Crystal; Space group; Method; Result
palladium bismuth sulfide (Pd3Bi2S2); I213; the Boltzmann equation for a metal (r2SCAN, scaled by Ziman's formula, with PBEsol's spin-orbit correction); r2SCAN Ziman electron-phonon resistivity at 77 K, SOC-corrected where applicable 14.15 micro-ohm cm
CoAl3O6; R3; HSE06; theoretical band-gap energy 4.77 eV